* gas-phase abstraction Ir(EtCp)(CO)2 + NH2 → Ir(cyclo[C(CH2CH2)CHCHCHCH])(CO)2 + NH3: ωB97X-D3(BJ) net atomic charge of Ir in the first product by Hirshfeld partitioning 0.04 e, r_N–H (new bond in product 2) 1.01 Å, N–H Mayer bond order in the second product (new bond) 1.00, Hirshfeld charge at the N center of the second product -0.33 e